Simulation summary

Q: What does PBEsol+DMFT give for IrTi4Zn3 [P4/mmm] (using the Sc4IrZn3 cell parameters)?
A: The highest long-lived on-site d-electron moment in the paramagnetic (PM) phase is 0.314 Bohr magnetons, the max. d-shell μ_inst is 1.736 Bohr magnetons and the quasiparticle mass enhancement is 1.312.

Task: estimate the PBEsol+DMFT result for MgV2O6 [C2/m] (-3.6% uniaxial strain along [100], other dimensions held).
Answer: highest long-lived on-site d-electron moment in the paramagnetic (PM) phase 0.000 Bohr magnetons and max. d-shell μ_inst 1.464 Bohr magnetons

Q: What does PBEsol+DMFT give for CoGe2LaMn [I-4m2]?
A: The highest long-lived on-site d-electron moment in the paramagnetic (PM) phase is 3.025 Bohr magnetons and the max. d-shell μ_inst is 3.307 Bohr magnetons.

Task: estimate the PBEsol+DMFT result for CoNiCu [Imm2].
Answer: highest long-lived on-site d-electron moment in the paramagnetic (PM) phase 1.253 Bohr magnetons, max. d-shell μ_inst 1.719 Bohr magnetons and quasiparticle mass enhancement 2.987

Q: What does PBEsol+DMFT give for S2Se4Ti2W [Cm]?
A: The highest long-lived on-site d-electron moment in the paramagnetic (PM) phase is 0.102 Bohr magnetons, the max. d-shell μ_inst is 1.498 Bohr magnetons and the quasiparticle mass enhancement is 1.052.

Q: What does PBEsol+DMFT give for Cu3V [Pm-3m]?
A: The highest long-lived on-site d-electron moment in the paramagnetic (PM) phase is 3.010 Bohr magnetons and the max. d-shell μ_inst is 3.272 Bohr magnetons.

Q: What does PBEsol+DMFT give for CrHfN3Zr [C2]?
A: The highest long-lived on-site d-electron moment in the paramagnetic (PM) phase is 2.512 Bohr magnetons and the max. d-shell μ_inst is 2.898 Bohr magnetons.

Q: What does PBEsol+DMFT give for CLaNi2P [Cmcm]?
A: The highest long-lived on-site d-electron moment in the paramagnetic (PM) phase is 0.081 Bohr magnetons, the max. d-shell μ_inst is 1.065 Bohr magnetons and the quasiparticle mass enhancement is 1.218.

Q: What does PBEsol+DMFT give for MnZnSe2 [P-4m2]?
A: The highest long-lived on-site d-electron moment in the paramagnetic (PM) phase is 4.732 Bohr magnetons and the max. d-shell μ_inst is 4.760 Bohr magnetons.

Task: estimate the PBEsol+DMFT result for alpha-Ti [P63/mmc].
Answer: highest long-lived on-site d-electron moment in the paramagnetic (PM) phase 0.161 Bohr magnetons, max. d-shell μ_inst 1.679 Bohr magnetons and quasiparticle mass enhancement 1.212

Task: estimate the PBEsol+DMFT result for B2CLaNi2 [I4/mmm] (using the LaIr2B2C cell parameters).
Answer: highest long-lived on-site d-electron moment in the paramagnetic (PM) phase 0.071 Bohr magnetons, max. d-shell μ_inst 1.051 Bohr magnetons and quasiparticle mass enhancement 1.279

Q: What does PBEsol+DMFT give for CNVZr [I41md] (using the VNbCN cell parameters)?
A: The highest long-lived on-site d-electron moment in the paramagnetic (PM) phase is 0.410 Bohr magnetons, the max. d-shell μ_inst is 1.799 Bohr magnetons and the quasiparticle mass enhancement is 1.387.

Q: What does PBEsol+DMFT give for CuNiSb2Sr2 [P-6m2]?
A: The highest long-lived on-site d-electron moment in the paramagnetic (PM) phase is 0.310 Bohr magnetons, the max. d-shell μ_inst is 0.939 Bohr magnetons and the quasiparticle mass enhancement is 1.792.

Task: estimate the PBEsol+DMFT result for Fe2NScV [P4/mmm].
Answer: highest long-lived on-site d-electron moment in the paramagnetic (PM) phase 1.106 Bohr magnetons, max. d-shell μ_inst 2.051 Bohr magnetons and quasiparticle mass enhancement 2.452

Task: estimate the PBEsol+DMFT result for L21 Co2MnSn (biaxially strained by +1.5% in the (001) plane).
Answer: highest long-lived on-site d-electron moment in the paramagnetic (PM) phase 3.572 Bohr magnetons and max. d-shell μ_inst 3.719 Bohr magnetons

Task: estimate the PBEsol+DMFT result for FePd [Fddd].
Answer: highest long-lived on-site d-electron moment in the paramagnetic (PM) phase 2.768 Bohr magnetons and max. d-shell μ_inst 2.907 Bohr magnetons

Q: What does PBEsol+DMFT give for CuAu-I-type MnPt (biaxially strained by +2.25% in the (110) plane)?
A: The highest long-lived on-site d-electron moment in the paramagnetic (PM) phase is 3.967 Bohr magnetons and the max. d-shell μ_inst is 4.066 Bohr magnetons.

Q: What does PBEsol+DMFT give for Ag3NaS4Ti [P-43m]?
A: The highest long-lived on-site d-electron moment in the paramagnetic (PM) phase is 0.000 Bohr magnetons and the max. d-shell μ_inst is 1.503 Bohr magnetons.

Task: estimate the PBEsol+DMFT result for FePd3Zn2 [P4/mmm] (using the Pd3FeCu2 cell parameters).
Answer: highest long-lived on-site d-electron moment in the paramagnetic (PM) phase 2.797 Bohr magnetons and max. d-shell μ_inst 2.883 Bohr magnetons

Q: What does PBEsol+DMFT give for Au2CoIn2 [P3m1]?
A: The highest long-lived on-site d-electron moment in the paramagnetic (PM) phase is 0.684 Bohr magnetons, the max. d-shell μ_inst is 1.508 Bohr magnetons and the quasiparticle mass enhancement is 1.790.

Task: estimate the PBEsol+DMFT result for WRuNi2 [I4/mmm].
Answer: highest long-lived on-site d-electron moment in the paramagnetic (PM) phase 0.138 Bohr magnetons, max. d-shell μ_inst 1.499 Bohr magnetons and quasiparticle mass enhancement 1.293

Q: What does PBEsol+DMFT give for MoPt2 [Immm] (-0.8% biaxial strain in the (100) plane)?
A: The highest long-lived on-site d-electron moment in the paramagnetic (PM) phase is 0.152 Bohr magnetons, the max. d-shell μ_inst is 1.788 Bohr magnetons and the quasiparticle mass enhancement is 1.081.

Task: estimate the PBEsol+DMFT result for GeRu5 [P-3m1] (using the Fe5Ge cell parameters).
Answer: highest long-lived on-site d-electron moment in the paramagnetic (PM) phase 0.163 Bohr magnetons, max. d-shell μ_inst 1.580 Bohr magnetons and quasiparticle mass enhancement 1.200

Q: What does PBEsol+DMFT give for AlB2Mn2 MAB phase?
A: The highest long-lived on-site d-electron moment in the paramagnetic (PM) phase is 0.489 Bohr magnetons, the max. d-shell μ_inst is 1.874 Bohr magnetons and the quasiparticle mass enhancement is 1.647.